When Sr2AlO4 (space group I4/mmm) is calculated with r2SCAN, the u_rms of Sr along c at 298 K is 0.068 Å, the √⟨u_⊥c²⟩ of Sr at 298 K is 0.078 Å, the u_rms of Al along c at 298 K is 0.072 Å, the √⟨u_⊥c²⟩ of Al at 298 K is 0.062 Å, the u_rms of O along c at 298 K is 0.080 Å and the √⟨u_⊥c²⟩ of O at 298 K is 0.085 Å.